Computed values

With HSE, we obtain for GaIn2P2As [#107] a calculated band gap of 0.00 eV.

With PET-OMat-S (machine-learned potential), we obtain for Ca2MgCu2 [Immm] a lowest optical phonon at the zone centre (negative if imaginary) of 106.2 cm⁻¹.

Calculations on PbAg2SiO4 [#82] (under 16 GPa pressure) with GW (G0W0 from PBEsol) yield a calculated band gap of 1.89 eV.

With r²SCAN, we obtain for Cs3TeO4F [#140] a volume of 23.8 Å³/atom.

Calculations on RbKNaCuF6 [F-43m] with SevenNet-0 (machine-learned potential) yield a volume of 15.2 Å³/atom.

Calculations on La5Ag4Sn [P4/mmm] (+3.38% shear strain between [110] and [001]) with r²SCAN yield a mean distance to the nearest neighbour of 3.260 Å, a shortest distance from Sn to its first shell of neighbours of 3.321 Å and a longest distance from Sn to its first shell of neighbours of 4.044 Å.

With SevenNet-0 (machine-learned potential), we obtain for InPd6La2 [#164] a shear modulus (Hill average) of 18.18 GPa, a Young's modulus (Hill average) of 51.19 GPa, an elastic constant C11 of 124.3 GPa, an elastic constant C12 of 84.16 GPa, an elastic constant C13 of 77.54 GPa and an elastic constant C33 of 107.3 GPa.

With PBEsol+U, we obtain for MnLaSbO6 [#149] ((0001) in-plane biaxial strain of +2%) a net moment of 0.33 μB/atom.